First-principles data

Crystal & Symmetry & System & Method & E_form [eV] \\
\hline
Ti2AgCuAl2 & Amm2 & neutral Ag-on-Ti antisite (next to 3 Ag, 5 Al, 4 Cu and 4 Ti), 36-atom cell, from the pure elements & PET-OMat-S (machine-learned potential) & 0.5 \\